Task: estimate the PBE0-D3(BJ)/SMD//B3LYP-D4 result for the aqueous-phase conversion of Ge(OH)3(OGeF(OH)2) and H3PO4 into P(O)(OH)2(OGeF(OH)2) and Ge(OH)4 (in pure water, 1 M undissociated molecules, continuum solvation only) (remark: checked against only a few measurements).
Answer: change in Gibbs energy on reaction at 25 °C 2.2 kJ mol⁻¹